Crystal & Symmetry & Case & Method & Remark & Formation energy E_f [eV] \\
\hline
GaY6Sb2 & P31m & neutral Ga on the Sb site, pure-element reservoirs, 27-atom supercell & TM & doubtful: it includes the strain energy of another functional's geometry & 1.52 \\